Computed values

Compound & Case & Theory & Remark & (+3/+2) triple donor level above the valence band [eV] & (+3/+2) triple donor level below the conduction band [eV] \\
\hline
YAG (Al5Y3O12) & iron incorporated on the aluminum sublattice (Fe_Al), at the 24d position, 4 × O at ⟨d⟩ = 1.77 Å & r2SCAN with HSE06 band edges & less sure for a partly filled d or f shell; the carriers may be the host's own; a charge may not be stable; the host's gap may be too narrow; this method missed its lab check & 0.33 & 5.93 \\